Simulation summary

compound, case, theory, remark, lower bound on log10(r_uptake on Cu(111) / r_uptake on HfO2) at 150 °C, lower bound on log10(r_uptake on Cu(111) / r_uptake on HfO2) at 250 °C, lower bound on log10(r_uptake on Cu(111) / r_uptake on HfO2) at 350 °C, "maximum log10 ratio of uptake rates, Cu(111) over HfO2, at 150 °C (upper bound)", "maximum log10 ratio of uptake rates, Cu(111) over HfO2, at 250 °C (upper bound)", "maximum log10 ratio of uptake rates, Cu(111) over HfO2, at 350 °C (upper bound)"
bare Cu(111) versus amorphous HfO2 with 6.7 OH per nm², "initial uptake of HfCl4 after the inhibitor trimethoxy(phenyl)silane (100 Pa; a full layer wherever it stays), precursor at 10 Pa", transition-state theory on r²SCAN+rVV10 (no better than guessing on published processes), "this method missed its lab check on sticking probabilities; first steps on ideal surfaces, not a film's selectivity; one patch of a glass that a learned potential made; the limits are for a further step that takes 1 s or no time; this approach missed its lab check on selectivity; uptake on HfO2 is rough", 7.5, 4.1, 1.8, 10.6, 9.6, 9.0